Simulation summary

When the Ti-ended 211 MAX-structured Ti2SC(0001)–Ag(111) interface is calculated with r2SCAN+rVV10, the interface separation energy is 3.26 J/m^2, the W_adh (upper limit 2 × metal surface energy) is 2.48 J/m^2, the Young contact angle θY is 0 degrees and the interlayer distance at the interface is 2.46 angstrom.

When the β-YF3-structured YF3(001)–Cu(111) interface is calculated with r2SCAN+rVV10, the interlayer distance at the interface is 1.99 angstrom.

We ran r2SCAN+rVV10 on CoSi(111) with a Hf2Ge(112) overlayer and found that its work of separation per unit area is 4.06 J/m^2, its shortest distance across the interface is 2.21 angstrom and its ΔΦ (Hf2Ge relative to CoSi) is -1.36 eV.

We ran r2SCAN on Tl substituting for Ge or Si at the interface of Ge grown on Si0.25Ge0.75(001) (sheet concentration of 1.59×10¹⁴ atoms/cm²) (remark: the alloy is an ordered stand-in) and found that its E(solute at interface) − E(solute in bulk Si0.25Ge0.75) is -0.10 eV, its energy change on moving the impurity from bulk germanium to the interface is 0.01 eV and its partition energy ΔE (in Ge − in Si0.25Ge0.75) is -0.11 eV.